Calculated properties

Crystal, Space group, Theory, Mean bond length between the P site and its 4 nearest neighbours [Å]
monoclinic Ga2AlP3, Cm, DFT (PBE), 2.384
monoclinic Ga3Al3P2N4, Cm, DFT (PBEsol), 2.335
monoclinic Ga4P3F3, C2, DFT (PBE), 2.395
monoclinic ordered In0.75Ga0.25P, Cm, DFT (PBE), 2.534
CuFeP2O7, C2, DFT (PBEsol), 1.549